Crystal; Symmetry; Case; Theory; Electron effective mass m* [m_e]
epsilon-MoO3; -; two-dimensional crystal, 2L; SCAN; 0.61
3R-MoSe2; -; two-dimensional crystal, 3L; PBE+D3(BJ); 0.67
BaSrHfSnO6; I-4; -; LAK; 0.40
rhombohedral WSSe; R3m; -; LDA; 0.49
monoclinic ScInGa2O6; Cm; -; PBE; 0.29
tetragonal AlB2P3; I-4m2; -; PBEsol; 0.34
monoclinic SnPtS4; P2/m; -; LDA; 0.45
rhombohedral SnBiSbTe4; R-3m; -; optB86b-vdW; 0.13
Ca6As3BrCl2; P31m; -; MS2; 0.34
Sc2Ge2S5; P-3m1; -; LDA; 0.35
rhombohedral Li2Sc2TeSe3; R3m; -; PBEsol; 1.82
triclinic Ba3B6SnGeO16; P1; -; PBE; 0.80